First-principles data

hexagonal MoS2(0001) on top of cubic BaS(100) by r2SCAN+rVV10 → separation work 0.386 J m-2, minimum atom–atom distance between film and substrate 3.39 Å, interface dipole 0.558 eV
cubic ZrIr3(100) on top of hexagonal YSi2(10-10) by r2SCAN+rVV10 → separation work 6.76 J m-2, minimum atom–atom distance between film and substrate 2.34 Å, contact potential difference Φ(ZrIr3) − Φ(YSi2) 0.595 eV
tetragonal TaMoN(001) on top of cubic CaO(100) by r2SCAN+rVV10 (remark: this method failed a lab check: work of separation) → separation work 0.722 J m-2
trigonal ZrS2(0001) on top of trigonal GaPO4(0001) by r2SCAN+rVV10 → separation work 0.322 J m-2, minimum atom–atom distance between film and substrate 2.49 Å, interface dipole -1.14 eV
P42/nmc ZrO2(001) on Amm2 BaTiO3(100) by r2SCAN+rVV10 → separation work 1.52 J m-2, minimum atom–atom distance between film and substrate 1.92 Å, interface dipole 0.492 eV
marcasite-type NiSb2(101) on top of β-TeO3(12-32) by r2SCAN+rVV10 (remark: this method failed a lab check: work of separation) → separation work 1.59 J m-2
rhombohedral NiS(11-20) on top of antifluorite K2Te(111) by r2SCAN+rVV10 (remark: this method failed a lab check: work of separation) → separation work 0.361 J m-2
trigonal TiSe2(0001) on top of scheelite ZrGeO4(112) by r2SCAN+rVV10 (remark: this method failed a lab check: work of separation) → separation work 0.402 J m-2
hexagonal Ta2GaC(0001) on top of hexagonal AlN(0001)A by r2SCAN+rVV10 (remark: this method failed a lab check: work of separation) → separation work 4.55 J m-2
cubic LiCl(100) on top of pyrochlore Gd2Ti2O7(100) by r2SCAN+rVV10 → separation work 0.673 J m-2, minimum atom–atom distance between film and substrate 1.89 Å, interface dipole -0.184 eV
cubic TiW(100) [bcc (100)] on top of hexagonal AlN(10-10) by r2SCAN+rVV10 (remark: this method failed a lab check: work of separation) → separation work 2.79 J m-2
cubic InP(110) on top of cubic PbS(110), fit 3 by r2SCAN+rVV10 → separation work 0.622 J m-2, minimum atom–atom distance between film and substrate 2.14 Å, interface dipole 0.807 eV
cubic Fe(100) on top of antifluorite K2Te(111), fit 2 by r2SCAN+rVV10 (remark: this method failed a lab check: work of separation) → separation work 0.431 J m-2
InSe(0001) (P63/mmc) on top of trigonal AgScSe2(0001) by r2SCAN+rVV10 → separation work 0.562 J m-2, minimum atom–atom distance between film and substrate 2.54 Å, interface dipole -0.0616 eV
C-ended MoC(0001)–Cu(111) interface by r2SCAN+rVV10 → ideal work of separation (W_sep) 4.50 J m-2, interfacial work of adhesion (bounded above by 2γ of the metal) 3.71 J m-2, angle of contact 0 degrees, metal–substrate distance 1.48 Å
cubic InP(110) on top of tetragonal SrS2(112) by r2SCAN+rVV10 → separation work 1.02 J m-2, minimum atom–atom distance between film and substrate 2.70 Å, interface dipole 1.41 eV
tetragonal SmSF(001) on top of cubic GaAs(100), fit 2 by r2SCAN+rVV10 → separation work 1.10 J m-2, minimum atom–atom distance between film and substrate 2.58 Å, interface dipole -0.0387 eV
Fm-3m NaF(100) on F-43m CdSe(100), fit 2 by r2SCAN+rVV10 → separation work 0.376 J m-2, minimum atom–atom distance between film and substrate 2.36 Å, interface dipole -1.20 eV
Fm-3m Li2S(111) on R3c Ag3AsSe3(11-20) by r2SCAN+rVV10 → separation work 0.459 J m-2, minimum atom–atom distance between film and substrate 2.43 Å, interface dipole -1.39 eV
WSe2 homobilayer by r2SCAN+rVV10 (remark: this method failed a lab check: work of separation) → interfacial work of separation 0.354 J m-2
D019 Ti3Al(10-10) on top of cubic AlSb(110) by r2SCAN+rVV10 (remark: this method failed a lab check: work of separation) → separation work 2.14 J m-2
rhombohedral AlF3(01-12) on top of cubic RbBr(100) by r2SCAN+rVV10 → separation work 0.340 J m-2, minimum atom–atom distance between film and substrate 2.58 Å, interface dipole 1.45 eV
cubic KCl(100) on top of cubic PbS(100), fit 2 by r2SCAN+rVV10 → separation work 0.269 J m-2, minimum atom–atom distance between film and substrate 3.22 Å, interface dipole -0.159 eV
tetragonal ZnGeP2(110) on top of rhombohedral RbDyO2(10-14) by r2SCAN+rVV10 → separation work 0.723 J m-2, minimum atom–atom distance between film and substrate 1.80 Å, interface dipole 2.44 eV